Task: estimate the LAK ΔSCF on r2SCAN geometries result for a Ga atom (neighbours O at 1.82, 1.83 and 1.83 Å; H at 1.69 Å; nearest metal Zn at 2.98 Å; 1.69 Å from the defect) at an O vacancy holding two H (charge +2; as one H on metal and a hydroxyl; the missing O was bonded to 2 In, 1 Ga and 1 Zn; nearest metals Ga at 1.7 Å, In at 2.2 Å, Zn at 2.6 Å, In at 2.7 Å and Ga at 3.7 Å) in amorphous In-Ga-Zn-O (In:Ga:Zn = 1:3:2) (remark: not checked against measurements; a learned potential made the glass; without the cell's charged background, about 0.2 eV higher per unit of positive charge).
Answer: Ga 2p core-level binding energy shift relative to the Ga average in the defect-free film -0.11 eV

Task: estimate the r2SCAN ΔSCF result for a Ga atom (with a share of the trapped electrons; neighbours O at 1.86, 1.91 and 2.17 Å; nearest metal Ga at 2.53 Å; 2.53 Å from the defect) at interstitial H (charge -1; as a hydroxyl; nearest metals Zn at 2.4 Å, Zn at 2.5 Å, Ga at 2.5 Å, Zn at 2.9 Å and Zn at 3.1 Å) in amorphous InGaZnO4 generated with a cooling rate of 270 K/ps (remark: not checked against measurements; a learned potential made the glass; metals trap two of the electrons, and in HSE06 such forms are almost never as stable as charge +1; without the cell's charged background, about 0.2 eV higher per unit of positive charge).
Answer: Ga 2p core-level binding energy shift relative to the Ga average in the defect-free film -0.37 eV

Q: What does r2SCAN ΔSCF give for a Ga atom (neighbours O at 1.82, 1.85, 1.91 and 1.92 Å; nearest metal Zn at 2.96 Å) in amorphous In-Ga-Zn-O (In:Ga:Zn = 1:1:4) (defect-free, quenched sample 3) (remark: not checked against measurements; a learned potential made the glass)?
A: The Ga 2p core-level binding energy shift relative to the Ga average in the defect-free film is 0.15 eV.

Q: What does PBEsol ΔSCF on HSE06 geometries give for a Ga atom (bonded to 4 N at 1.94 to 1.97 Å; 5.8 Å into the Al0.25Ga0.75N from the interface at the metal face (0001) of Al0.25Ga0.75N) in a stack of polar-oriented Al0.25Ga0.75N with Si3N4 overlayers (remark: atoms' shifts narrowly missed their lab check; one small model of the interface)?
A: The Ga 2p core-level shift with respect to the mean binding energy in the Al0.25Ga0.75N interior is 0.00 eV, the gallium 2p binding energy shift excluding final-state effects, measured from the average line inside the Al0.25Ga0.75N is 0.00 eV and the final-state contribution to the Ga 2p core-level shift relative to the mean line inside the Al0.25Ga0.75N is 0.00 eV.

Task: estimate the r2SCAN ΔSCF on HSE06 geometries result for a Ga atom (bonded to 4 O at 1.81 to 1.93 Å; 3.2 Å from the defect's centre; 3.6 Å into the amorphous InGaZnO4 from the interface) at an O vacancy (charge +2; 1.3 Å into the amorphous InGaZnO4 from the interface) in a stack of SiO2 on InGaZnO4 (both amorphous) (remark: atoms' shifts narrowly missed their lab check; one small model of the interface; includes a wider rearrangement of the stack; atoms move off their sites).
Answer: Ga 2p CLS vs. mean BE inside defect-free a-InGaZnO4 0.39 eV

Q: What does LAK ΔSCF on r2SCAN geometries give for a Ga atom (neighbours O at 1.81, 1.84 and 1.91 Å; H at 1.59 Å; nearest metal Zn at 2.87 Å; 1.59 Å from the defect) at an O vacancy holding two H (charge 0; as two H on metals; the missing O was bonded to 2 Ga and 1 Zn; nearest metals Ga at 1.7 Å, Zn at 1.9 Å, Ga at 2.9 Å, Zn at 3.4 Å and Zn at 3.6 Å) in a-GaZnO (Ga:Zn = 1:5) (remark: not checked against measurements; a learned potential made the glass; includes a lasting rearrangement of the glass)?
A: The Ga 2p core-level binding energy shift relative to the Ga average in the defect-free film is 0.11 eV.

Task: estimate the r2SCAN ΔSCF result for a C dopant on an As site complexed with an As vacancy in ZB GaAs (charge +2, atom: Ga with 1 C at 1.98 Å and 2 As at 2.46 Å, 2.0 Å from the defect) (remark: such values missed their lab check, which had only other elements; one k-point can split like atoms by about 0.3 eV).
Answer: Ga 2p core-level shift relative to the perfect crystal 0.85 eV, initial-state contribution to the Ga 2p core-level shift relative to the perfect crystal 0.78 eV and final-state contribution to the Ga 2p core-level shift relative to the perfect crystal 0.07 eV

Q: What does HSE06 ΔSCF on r2SCAN geometries give for a Ga atom (with a share of the trapped electrons; neighbours O at 1.87, 1.92 and 2.12 Å; nearest metal In at 2.72 Å; 1.56 Å from the defect) at an O vacancy holding one H (charge -1; as H on metal; the missing O was bonded to 3 In and 1 Ga; nearest metals Ga at 1.6 Å, In at 2.2 Å, In at 2.4 Å, In at 2.5 Å and Ga at 3.4 Å) in amorphous In-Ga-Zn-O (In:Ga:Zn = 2:1:2) (remark: not checked against measurements; a learned potential made the glass; it may ionize in a larger cell; metals trap two of the electrons, and in HSE06 such forms are almost never as stable as charge +1; includes a lasting rearrangement of the glass; without the cell's charged background, about 0.2 eV higher per unit of positive charge)?
A: The Ga 2p core-level binding energy shift relative to the Ga average in the defect-free film is -0.41 eV.

Q: What does LAK ΔSCF on r2SCAN geometries give for a Ga atom (neighbours O at 1.87, 1.97, 2.03 and 2.10 Å; H at 1.55 Å; nearest metal Ga at 2.78 Å; 1.55 Å from the defect) at interstitial H (charge -1; as H on metal; nearest metals Ga at 1.5 Å, Ga at 2.2 Å, Ga at 2.8 Å, Ga at 3.1 Å and Ga at 3.7 Å) in amorphous In-Ga oxide (In:Ga = 1:2) (remark: not checked against measurements; a learned potential made the glass; usually not the lowest form at this charge; includes a lasting rearrangement of the glass; without the cell's charged background, about 0.2 eV higher per unit of positive charge)?
A: The Ga 2p core-level binding energy shift relative to the Ga average in the defect-free film is -0.52 eV.

Q: What does HSE06 ΔSCF on r2SCAN geometries give for a Cl dopant on a N site in wurtzite GaN (charge +2, atom: Ga with 3 N at 1.88 to 1.89 Å and 1 Cl at 2.37 Å, 2.4 Å from the defect) (remark: such values missed their lab check, which had only other elements)?
A: The Ga 2p core-level shift relative to the perfect crystal is 1.52 eV.

Task: estimate the r2SCAN ΔSCF result for a Ga atom (with a share of the trapped electrons; neighbours O at 1.83, 1.85 and 1.87 Å; nearest metal Ga at 2.56 Å; 1.56 Å from the defect) at an O vacancy (charge 0; the missing O was bonded to 1 In and 2 Ga; nearest metals Ga at 1.5 Å, Ga at 1.6 Å, In at 2.3 Å, Zn at 3.1 Å and Ga at 3.4 Å) in amorphous In-Ga-Zn-O (In:Ga:Zn = 1:1:2) (remark: not checked against measurements; a learned potential made the glass).
Answer: Ga 2p core-level binding energy shift relative to the Ga average in the defect-free film -0.36 eV

Task: estimate the HSE06 ΔSCF on r2SCAN geometries result for a Ga atom (neighbours O at 1.83, 1.85, 1.87 and 1.89 Å; nearest metal Zn at 3.06 Å) in amorphous In-Ga-Zn-O (In:Ga:Zn = 1:4:1) (defect-free, quenched sample 2) (remark: not checked against measurements; a learned potential made the glass).
Answer: Ga 2p core-level binding energy shift relative to the Ga average in the defect-free film -0.02 eV